Calculated properties

At the optB88-vdW level, HfPtPdCu (I-4m2) (+2.4% biaxial strain in the (001) plane) (remark: without LO-TO splitting) shows a highest optical phonon frequency at Γ of 171 1/cm.
According to r²SCAN, WCo2GeSi2 (P4mm) has a density of 9.877 g/cm³, a mean nearest-neighbour distance of 2.454 angstrom, a lattice parameter a of 2.895 angstrom, a c of 8.639 angstrom and an average nearest-neighbor distance at the 14-coordinate W site of 2.769 angstrom.
According to r²SCAN, CsHF (C2/m) (under 4.5 GPa) has a cell volume per atom of 18.3 A^3/atom.
At the EAM (force field) level, Zr2PdPt3Al2 (P3m1) (remark: doubtful: it relaxed to a cell whose proportions differ from the given one's by over 8%) shows a cell volume per atom of 18.6 A^3/atom.
At the GGA-PBEsol level, MgSnAs2 (Pna21) shows a cell volume per atom of 27.5 A^3/atom.
At the WC level, V2Ru (P-3m1) shows a cell volume per atom of 13.1 A^3/atom.
According to PET-OMAD-S (machine-learned potential), Sr2Sn (Fm-3m) has an isotropic aggregate VP of 3.218 km/s, a transverse sound velocity vt of the polycrystalline aggregate of 1.602 km/s and a θD^el of 154.9 K.
At the WC level, CsGeO6I (P312) (remark: without LO-TO splitting) shows a highest optical phonon frequency at Γ of 654 1/cm.
At the SevenNet-0 (machine-learned potential) level, K2NaZnF6 (Fm-3m) shows a cell volume per atom of 15.1 A^3/atom.
According to MS2, NaH (sodium hydride) (Fm-3m) has a calculated Eg (direct) of 5.121 eV.
At the GGA-PBEsol level, CoGe2 (Cmce) (-1.5% biaxial strain in the (001) plane) shows a calculated Eg of 0.00 eV. When unstrained CoGe2 (phase not stated) is measured, the band gap is 0 eV (metallic, no gap).
According to HSE, MnCoAl (P4/nmm) (remark: doubtful) has a cell volume per atom of 14.3 A^3/atom.
According to r²SCAN+SOC, Ag2InGaF6 (C2/m) has a calculated Eg of 0.58 eV.
According to PET-OMat-S (machine-learned potential), Cu3Ni3Sn2 (Fmmm) has a Voigt–Reuss–Hill shear modulus of 46.11 GPa, a Young's modulus (Voigt–Reuss–Hill average) of 124.5 GPa, an ω_max(Γ) of the simulation cell of 239.5 1/cm, a Hill-averaged Poisson ratio of 0.349, an isotropic aggregate VP of 4.649 km/s and a transverse sound velocity vt of the polycrystalline aggregate of 2.236 km/s.
At the HSE level, MnPtCu2 (I4/mmm) (+4.5% [110] uniaxial strain, lateral dimensions fixed) shows a density of states N(E) averaged over approximately EF ± 0.2 eV of 0.272 states/eV per atom, an electron spin polarization in an energy window around EF of -22.80 %, a maximum site-projected spin moment of 4.425 μ_B, an E(ε) − E(0) of 17.89 meV per atom and an axial stress under uniaxial loading (tensile positive) of 8.542 GPa.
At the GGA-PBEsol level, Mg6SnAl (P4/mmm) shows a bulk resistivity at room temperature of 7.6 micro-ohm cm.